Compound, Case, Theory, Remark, Result
bare AlN(11-20), "reaction AsH3(g) → AsH2* + H* (dissociative adsorption; AsH2 goes to the Al atom and H to the N atom) at two bonded surface atoms (bare Al and bare N), simulation box cross-sectional area: 1.07 nm2", transition-state theory on HSE06-D3(BJ)//r2SCAN+rVV10, r2SCAN+rVV10 missed its lab check on barriers; a higher saddle may lie on the way, log10 of the pseudo-first-order rate constant (s⁻¹) for reaction of a free site with the gas at 1 Torr and 1100 °C 3.0; log10 of the pseudo-first-order rate constant (s⁻¹) for reaction of a free site with the gas at 1 Torr and 1350 °C 3.1; log10 of the pseudo-first-order rate constant (s⁻¹) for reaction of a free site with the gas at 1 Torr and 1600 °C 3.2; base-10 logarithm of the forward reaction rate constant (s⁻¹) from the adsorbed complex at 1100 °C 9.5; base-10 logarithm of the forward reaction rate constant (s⁻¹) from the adsorbed complex at 1350 °C 10.1; base-10 logarithm of the forward reaction rate constant (s⁻¹) from the adsorbed complex at 1600 °C 10.5
gaseous WCl, name: tungsten monochloride, binary-encounter-Bethe (BEB) theory on G0W0 levels//ωB97X-D3(BJ), not checked against measurements, maximum of the total ionization cross section σ_ion(E) for electron collisions 10.7 Å²; peak position of the electron-impact ionization cross section 60 eV